DFT results

## triclinic Li₂NbSbO₆ (space group No. 2)
r2SCAN results
magnetic moment: 0.00 μB/atom

## tetragonal Cu₃VTe₂S₂ (space group No. 111), temperature: 300
Boltzmann equation in PET-OMat, on a structure that the potential relaxed and DFT didn't results
share of the lattice thermal conductivity that is tunnelling between modes at 300 K by the Boltzmann equation in a learned potential: 3 %
share of the heat-carrying phonons' scattering that is by four-phonon collisions at 300 K by the Boltzmann equation in a learned potential: 10 %
free path beyond which half of the heat is carried at 300 K by the Boltzmann equation in a learned potential: 77.0 nm

## antifluorite dicalcium silicide
r²SCAN, at 300 K with vibrations results
volume at 300 K with vibrations by r2SCAN: 31.01 Å³ per atom

## hexagonal K₃YBi₂ (space group No. 186)
r²SCAN+rVV10 results
formation energy: -0.56 eV/atom